formula & case & functional & Bader charge of Hf (one atom 4.3 Å from the defect's centre) [e] & Bader charge of O (one atom 4.3 Å from the defect's centre) [e] \\
\hline
monoclinic HfO₂ & Sn–F complex (Sn_Hf–Fᵢ), q = -1 & r2SCAN meta-GGA & 2.65 & -1.27 \\